Bi1 Sb3 Se2 Te4 (space group No. 1), Bi_Sb[0] (site 2 of 3), 30-atom cell, from the pure elements
functional: r2SCAN+rVV10
remark: doubtful: it includes the strain energy of another functional's geometry
defect formation energy: -0.29 eV